First-principles data

compound; space group; functional; electron-phonon mass enhancement parameter λ; electronic mean free path at room temperature [nm]
SrLaAgCu; F-43m; DFT-r2SCAN; 0.513; 4.548